Calculated properties

Task: estimate the dielectric-dependent PBE0 result for an amorphous Dy0.6Ba0.4O1.3/4H-SiC gate stack (remark: a learned potential made the glass; 4f levels left out).
Answer: calculated E_g (insulator) 4.816 eV

Task: estimate the r²SCAN+rVV10 result for NbB2(0001) on SnO(001) (remark: this method failed a lab check: work of separation).
Answer: work of separation 1.85 J m-2

Q: What does r²SCAN with HSE06 band edges give for largely disordered HfSr/amorphous Al2O3, with 2 interfacial O atoms per nm² (remark: a learned potential made the glass; doubtful)?
A: The p-type SBH is 5.114 eV.

Q: What does r²SCAN with HSE06 band edges give for crystalline MoTiN2/amorphous HfO2 (remark: a learned potential made the glass; doubtful)?
A: The p-type SBH is 4.22 eV.

Task: estimate the r²SCAN+rVV10 result for Ta2GaC(0001) on Sn(110).
Answer: work of separation 3.09 J m-2, minimum interfacial distance 2.85 Å and Φ(Ta2GaC) − Φ(Sn) 0.48 eV

Q: What does r²SCAN+rVV10 give for TiAlN2(001) [rock salt (100)] on CdSnP2(100) (remark: this method failed a lab check: work of separation)?
A: The work of separation is 1.23 J m-2.

Q: What does r²SCAN+rVV10 with HSE06 band edges give for Ti(0001) deposited on MgWO4(010)?
A: The n-type SBH is 0.67 eV.

Q: What does r²SCAN with HSE06 band edges give for Zr3Zn/amorphous HfO2 (remark: a learned potential made the glass; doubtful)?
A: The p-type SBH is 4.336 eV.

Q: What does DFT (r2SCAN) give for La2Ni3 on Ge(111)?
A: The interfacial energy is -1.94 J m-2.

Task: estimate the r²SCAN with HSE06 band edges result for a ScNiSi/AlGaN2(0001) Schottky contact (remark: this method failed its lab check).
Answer: n-type SBH 1.50 eV and p-type SBH 2.68 eV

Q: What does r²SCAN+rVV10 with HSE06 band edges give for TiW(100) [bcc (100)]/CaTe(100) (remark: this method failed a lab check: a barrier's change between two metals on one substrate)?
A: The n-type SBH is 0.06 eV and the p-type SBH is 1.96 eV.

Task: estimate the r²SCAN+rVV10 with HSE06 band edges result for MoxW1−xSe2 (x = 0.25)/WTeS bilayer (remark: this method failed a lab check: barrier for holes).
Answer: valence band offset E_v(WTeS) − E_v(Mo0.25W0.75Se2) -0.672 eV

Q: What does r²SCAN+rVV10 give for Mn2Au(001) on MoP2(010)?
A: The work of separation is 3.06 J m-2, the minimum interfacial distance is 2.33 Å and the Φ(Mn2Au) − Φ(MoP2) is -1.03 eV.

Q: What does r²SCAN+rVV10 give for I4/mcm Zr2Ni(110) on P-31m SrSb2O6(11-20) (remark: this method failed a lab check: work of separation)?
A: The work of separation is 4.46 J m-2.

Task: estimate the r²SCAN+rVV10 result for V(110) on TiSi2(111) (C49 structure) (remark: this method failed its lab check).
Answer: work of separation 4.43 J m-2, work of adhesion (lesser of the work of separation and twice the metal surface energy) 4.43 J m-2 and θ_c 59 °

Q: What does r²SCAN+rVV10 give for HfO2(001) (Pbca) on ZnO(10-10)?
A: The work of separation is 1.67 J m-2, the minimum interfacial distance is 1.95 Å and the interfacial dipole energy is 0.41 eV.